[r2SCAN+rVV10] bare α-quartz SiO2(0001), closed by siloxane bridges, band of the antisymmetric Hf-N stretch of N bonded to two C and Hf (mixed with the rock of CH3 bonded to C; 2 modes per cell) at the reacting site after the step Hf(NEtMe)4 → Hf(NEtMe)3* + NEtMe*, 1.4 nm² cell (remark: not checked against measurements; the product may have lower forms): IR intensity per cell with the field normal to the surface = 12 km/mol
[harmonic transition-state theory on rev-vdW-DF2] the reaction CHCCCH* → CHCCC* + H* on Al/Ru-terminated RuAl(110) (remark: this method missed its lab check on barriers): log10 kf(200 °C) in s⁻¹ = 5.4, log10 kf(300 °C) in s⁻¹ = 6.9, log10 kf(400 °C) in s⁻¹ = 7.9, log10 of the backward rate constant in site⁻¹ s⁻¹ at 300 °C and unit coverages = 6.9, log10 of the reactive uptake coefficient per gas-surface collision at T = 300 °C = 0.0
[optB88-vdW on rev-vdW-DF2 geometries] adsorbate-free Pd(111) surface, ordered monolayer of the carboxylic acid C11H5F17O2 (R-COOH → RCOO* + ½ H2, R = 1H,1H,2H,2H-perfluorodecyl), 3.81 molecules per nm², 1 per cell (remark: not checked against measurements; r2SCAN+rVV10's magnetism here may be an artefact): reaction energy per molecule relative to the uncoated surface and gas-phase molecules (negative = favorable) = -1.48 eV
[DFT-r2SCAN] indium aluminum phosphide (InAlP2) [P-4m2], Ir_In (remark: the spin is unsure): number of unpaired electrons per defect of charge +2 = 0.0, number of unpaired electrons per defect of charge +1 = 1, Ir local moment for q = +1 (PAW sphere) = 0.40 μB